{"formula": "hexagonal gallium nitride", "case": "defect pair of a Ca-on-Ga substitution and a Mn-on-Ga substitution, net spin 4 μB at charge -1 and 5 μB at charge -2", "xc": "HSE06", "remark": "the pair isn't bound at some charges; such barriers missed their lab check, and real ones can be far lower", "classical capture barrier from the configuration-coordinate curves (electron capture at charge -1) [eV]": 0.00, "Marcus capture barrier (electron capture at charge -1) [eV]": 0.00, "Marcus capture barrier (hole capture at charge -2) [eV]": 0.99}
{"formula": "cubic Y2O3", "sg": "Ia-3", "case": "Si on Y's site, on the Y site with 6 O neighbours at a mean 2.28 Å, net spin 1 μB at charge 0 and 0 μB at charge -1, in a metastable form at charge 0", "xc": "DD-r2SCAN", "remark": "it has rearranged away from the named sites; one charge is never the lowest (negative U); the host also self-traps holes; such barriers missed their lab check, and real ones can be far lower", "classical capture barrier from the configuration-coordinate curves (hole capture at charge -1) [eV]": 1.96, "Marcus capture barrier (hole capture at charge -1) [eV]": 1.57}
{"formula": "wurtzite zinc oxide", "case": "defect pair of a N-on-O substitution and the Zn vacancy, net spin 1 μB at charge 0 and 2 μB at charge -1, in a metastable form at charge 0", "xc": "HSE06", "remark": "one charge is never the lowest (negative U); may be a broken-symmetry spin state; the carrier's state changes on the way, so the curve is extrapolated; from an extrapolated curve; such barriers missed their lab check, and real ones can be far lower", "classical capture barrier from the configuration-coordinate curves (electron capture at charge 0) [eV]": 0.22}
{"formula": "monoclinic HfO2", "sg": "P21/c", "case": "La on Hf's site next to Zr on Hf's site, net spin 1 μB at charge 0 and 0 μB at charge -1", "xc": "DD-r2SCAN", "remark": "such barriers missed their lab check, and real ones can be far lower", "classical capture barrier from the configuration-coordinate curves (electron capture at charge 0) [eV]": 1.68}
{"formula": "α-aluminum oxide", "case": "Tc-on-Al substitution, net spin 1 μB at charge -1 and 0 μB at charge -2", "xc": "HISS", "remark": "a lower electronic state was found; such barriers missed their lab check, and real ones can be far lower", "classical capture barrier from the configuration-coordinate curves (electron capture at charge -1) [eV]": 0.07, "Marcus capture barrier (electron capture at charge -1) [eV]": 0.06}
{"formula": "diamond cubic Si", "sg": "Fd-3m", "case": "C on Si's site next to interstitial F, net spin 1 μB at charge 0 and 0 μB at charge -1, in a metastable form at charge -1", "xc": "HISS", "remark": "one charge is never the lowest (negative U); one charge would lose its carrier to a band; such barriers missed their lab check, and real ones can be far lower", "classical capture barrier from the configuration-coordinate curves (electron capture at charge 0) [eV]": 0.15}
{"formula": "wurtzite aluminum nitride", "sg": "#186", "case": "Al self-interstitial, net spin 1 μB at charge +2 and 0 μB at charge +1", "xc": "HISS", "remark": "one charge is never the lowest (negative U); such barriers missed their lab check, and real ones can be far lower", "classical capture barrier from the configuration-coordinate curves (electron capture at charge +2) [eV]": 0.79, "Marcus capture barrier (electron capture at charge +2) [eV]": 0.26, "Marcus capture barrier (hole capture at charge +1) [eV]": 1.26}
{"formula": "HZO (HfZrO4)", "sg": "#7", "case": "Fe-on-Hf substitution, net spin 5 μB at charge -1 and 4 μB at charge -2", "xc": "DD-r2SCAN", "remark": "the host also self-traps holes; such barriers missed their lab check, and real ones can be far lower", "classical capture barrier from the configuration-coordinate curves (hole capture at charge -2) [eV]": 2.36, "Marcus capture barrier (hole capture at charge -2) [eV]": 2.01}